An O atom (bonded to 2 In and 1 Ga; 2.60 Å from the defect) at interstitial H (charge -1; as a hydroxyl; nearest metals Ga at 2.3 Å, Ga at 2.6 Å, In at 2.6 Å, Ga at 2.7 Å and In at 2.7 Å) in amorphous In-Ga-O with In:Ga = 1:1 was studied in r2SCAN (remark: such values missed their lab check; a learned potential made the glass; metals trap two of the electrons, and in HSE06 such forms are almost never as stable as charge +1; includes a lasting rearrangement of the glass), where its quadrupole coupling C_Q of ¹⁷O equals 3.65 MHz and its field-gradient asymmetry η equals 0.45.
rhodium interstitial in amorphous CaMgSi2O6 (charge state +1, averaged over cells) was studied in r2SCAN (remark: a learned potential made the glass), where its Bader charge of Rh (at the transition state of migration) equals 0.48 e, its net spin moment (at the transition state of migration) equals 1 μB, its distance from Rh to its nearest atom (at the transition state of migration) equals 2.06 Å and its strain energy of the glass (at the transition state of migration) equals 2.17 eV.
Within HSE06, a Ge dangling bond (backed by two Ge and one O) near the interface of GeO2 on Ge(001) (0.9 Å into the Ge from interface 1, total charge 0, reaction: among the atoms of Ge-H + HCl, a step that breaks Ge-H and O-H and forms Ge-Cl and H-H) (remark: one path at one site in one model; the products have a lower arrangement; not checked against measurements) is found to have an energy of the final state relative to the neutral passivated site alone and HCl in the gas of 1.71 eV.
Within r2SCAN ΔSCF, a Ga atom (with a share of the trapped electrons; neighbours O at 1.85, 1.94 and 2.00 Å; nearest metal Ga at 2.47 Å; 0.93 Å from the defect) at an O vacancy (charge 0; the missing O was bonded to 2 Ga and 1 Zn; nearest metals Ga at 0.9 Å, Ga at 2.0 Å, Zn at 2.2 Å, Zn at 2.9 Å and Ga at 3.2 Å) in a-In–Ga–Zn–O with cation ratio In:Ga:Zn = 2:3:1 (remark: not checked against measurements; a learned potential made the glass; includes a lasting rearrangement of the glass) is found to have a core-level Ga 2p binding-energy shift (relative to its element's mean in the defect-free film) of -0.09 eV.
Within r2SCAN+rVV10//rev-vdW-DF2, I elimination from adsorbed SiBr2I2 to adsorbed SiBr2I on Si-terminated ZrSi2(021) (lattice axes c < a < b) (remark: the same calculation in rev-vdW-DF2 missed its lab check) is found to have an activation barrier from the adsorbed reactant of 0.04 eV and an energy of the transition state relative to the gas-phase reactant of -0.70 eV.
Within HSE06 on r2SCAN geometries, a primary knock-on antimony atom in Sb2Te3 (antimony tritelluride) (tetradymite, 140-atom cell, T = 0 K, lattice relaxed with r2SCAN+rVV10, knock-on atom with 6 Te neighbours, launched along [-1 0.13 0.87 0.07], 18° from pointing straight at a bonded neighbour, 0.9 Å miss distance from the Te atom 2.8 Å ahead, one MD trajectory, recoil energy 32.6 eV) (remark: not checked against measurements) is found to have a potential energy over the perfect crystal's (at the trajectory's highest frame) of 17.59 eV.
The band of the C-H stretch of CH3 bonded to N (mixed with the antisymmetric C-H stretch of CH3 bonded to N; the higher in wavenumber of 2 such; 2 modes per cell) at the reacting site before the step N-Hf(NH2)(NMe2)2* + NH3 → N-Hf(NH2)2(NMe2)* + HNMe2 (earlier: Hf(NMe2)4 binds at N-H and loses NMe2 as HNMe2, then NH3 replaces the grafted group's NMe2 with NH2, releasing HNMe2) on β-Si3N4(0001) with surface densities of 6.0 nm⁻² for NH2 and 6.0 nm⁻² for NH (1.5 nm² per periodic cell) was studied in rev-vdW-DF2 (remark: such values missed their lab check in r2SCAN+rVV10), where its harmonic wavenumber (intensity-weighted mean) equals 2993 cm-1.
Within HSE06 ΔSCF on r2SCAN geometries, the O atom (of those within 4 Å) whose 1s level changes most at an O vacancy holding one H (charge +1) in a-In–Ga–Zn–O with cation ratio In:Ga:Zn = 2:1:3 (remark: not checked against measurements; a learned potential made the glass; some sites include a lasting rearrangement of the glass) is found to have a scatter (1σ) of the core-level O 1s binding-energy shift (over 21 sites) of 0.40 eV.
The Sn–O complex (Sn_Ga–O_i) in monoclinic gallia (charge 0, spin 1/2, on the Ga site with 6 O at a mean 2.00 Å, about C1 symmetry, nucleus: Ga with 5 O at 1.83 to 2.22 Å, 2.22 Å from the atom with the most spin) was studied in r2SCAN on HSE06 geometries (remark: this charge is never the stable one; the isotropic part lacks core polarization; in a test radical the isotropic part was over 25% off the all-electron value), where its isotropic ⁶⁹Ga hyperfine coupling a equals -61.7 MHz and its axial ⁶⁹Ga hyperfine coupling b (A∥ = a + 2b) equals -1.48 MHz.
Within r2SCAN, the (211) surface of FeAl (space group Pm-3m) (16.2 Å slab, relaxed in the 1×1 cell, a cut that shares one atomic plane's atoms between the two sides, with Al outermost on one side and Fe on the other, on the side cut with Al outermost, for the Al atom 1.00 Å below the outermost atom) (remark: a lower, probably false magnetic state was set aside) is found to have an outward displacement from the bulk site of 0.10 Å, a lateral displacement from the bulk site of 0.23 Å, a Bader charge of 1.40 e and a shortest Al-Fe distance of 2.456 Å.
Within HSE06, the In–Se complex (InSi–SeSi) in diamond cubic elemental silicon (spin state with total moment 0 μB for defect charge +1 and 1 μB for defect charge 0) (remark: such barriers missed their lab check, and real ones can be far lower) is found to have a Marcus capture barrier (electron capture at charge +1) of 0.11 eV.
Within r2SCAN, the Si–vacancy complex (SiIn–VIn) in CuAu-I ordered InGaAs2 (alternating In and Ga (001) layers (actual alloy largely disordered), q = -2, point group Cs) is found to have a mean distance from Si to 4 As neighbours (for the defect's Si, 64-site cell, one k-point) of 2.425 Å and a net spin moment of 0 μB.
Within r2SCAN, an O atom (bonded to 2 Ga and 1 Zn; 3.86 Å from the defect) at interstitial H (charge -1; as a hydroxyl; nearest metals Zn at 2.4 Å, In at 2.6 Å, Ga at 2.6 Å, Ga at 2.6 Å and Zn at 2.7 Å) in amorphous In-Ga-Zn oxide (In:Ga:Zn = 1:3:6) (remark: not checked against measurements; a learned potential made the glass; metals trap two of the electrons, and in HSE06 such forms are almost never as stable as charge +1; without the cell's charged background, about 0.2 eV higher per unit of positive charge; with the core hole its sign may differ) is found to have an initial-state O 1s binding-energy shift (relative to its element's mean in the defect-free film) of 0.30 eV and an initial-state O 1s binding-energy shift (relative to the same atom without the defect) of -0.10 eV.
the first transition state in the aqueous oxidation of the Si-H bond of Si(SiH3)3-H (a cluster model of silicon) by H2O2 (4 further explicit waters, etchant at 1 mol/L, multistep oxidation; at this point: Si-O forms and H transfer) was studied in ωB97M-V/SMD//B3LYP-D4, where its Si-H Wiberg bond order (bond to the leaving group) equals 0.88, its intrinsic atomic orbital charge on the central Si equals 0.29 e, its intrinsic atomic orbital charge on the leaving H equals -0.15 e and its Si-O Wiberg bond order (forming bond) equals 0.29.
An ordered monolayer of the thiol C6HF5S (R-SH → RS* + H*, R = pentafluorophenyl, H* on a surface anion) on bare m-WO3(001) surface was studied in rev-vdW-DF2 (remark: this kind of calculation missed its lab check; at one density or more, protons moved, so the layer isn't quite the equation's product), where its packing density with the lowest energy per molecule (out of 1.84 and 3.69) equals 1.84 molecules/nm².
Within HSE06 ΔSCF, an O atom (bonded to 3 Al at 1.75 to 1.85 Å; 3.1 Å from the defect's centre; 1.9 Å into the amorphous Al2O3 from the interface) at an As dangling bond (backed by two Ga and one As) (charge -1; 0.7 Å into the GaAs from the interface) in a stack of Al2O3/GaAs(001) stack (As-terminated substrate) (remark: atoms' shifts narrowly missed their lab check; one small model of the interface) is found to have a core-level O 1s binding-energy shift (relative to the same atom without the defect) of -0.79 eV.